DFT results

compound; space group; case; theory; remark; substitution energy [eV]
GeO3Zn; Pnma, no. 62; Ag atom occupying a Ge lattice site (Ag_Ge), 1 in 8; r2SCAN; -; 6.71
L12 Rh3Ta; -; Ti atom occupying a Rh lattice site (Ti_Rh), 1 in 24; r2SCAN; -; 0.12
Ta2Se3Te; P-6m2; Cl substituting for Se (site 3 of 3), 1 in 18; LDA; doubtful: it includes the strain energy of another functional's geometry; -1.21
GePdPt; P63mc, no. 186; Al atom occupying a Ge lattice site (Al_Ge), 1 in 12; r2SCAN; -; -1.05
Ti2InN; P63/mmc; H substituting for N, 1 in 8; MACE-MPA-0 (machine-learned potential); -; 3.50
AuBa2Sn3; Fmmm, no. 69; Al atom occupying a Sn lattice site (Al_Sn) (site 1 of 2), 1 in 12; PET-OMat-S (machine-learned potential); -; 0.34
AlGe4La2Ni3; C222, no. 21; As atom occupying a Ge lattice site (As_Ge) (site 1 of 3), 1 in 12; MACE-MPA-0 (machine-learned potential); -; -0.24
AuLa5Sn2; Pbam, no. 55; Sb atom occupying a Sn lattice site (Sb_Sn), 1 in 8; HSE06; -; -0.85
SbScTe; I4/mmm, no. 139; Se atom occupying a Te lattice site (Se_Te), 1 in 10; PET-MAD-S 1.6 (machine-learned potential); -; -0.56
CoGeY; P4/nmm, no. 129; Ce atom occupying an Y lattice site (Ce_Y), 1 in 8; MACE-MPA-0 (machine-learned potential); -; 0.24
wolframite-type NiO4W; -; Sc atom occupying a W lattice site (Sc_W), 1 in 4; r2SCAN+rVV10; "not the ground state; doubtful: it includes the strain energy of another functional's geometry"; 1.06
alpha-PbO; P4/nmm; Ti substituting for Pb, 1 in 16; HSE06; doubtful: it includes the strain energy of another functional's geometry; -2.62
Al5As6Ga3Sb2; Cm, no. 8; Si atom occupying a Sb lattice site (Si_Sb) (next to 3 Al and 1 Ga), 1 in 6; HSE06; doubtful: it includes the strain energy of another functional's geometry; 1.04
Al2SSe2; I41md, no. 109; Cl atom occupying a S lattice site (Cl_S), 1 in 6; r2SCAN; -; 1.56
PdSe2; Pa-3; Ti substituting for Pd, 1 in 8; r2SCAN; -; -1.78
Co5FeGa2; I4/mmm, no. 139; Ge atom occupying a Ga lattice site (Ge_Ga), 1 in 8; PBEsol; -; 0.24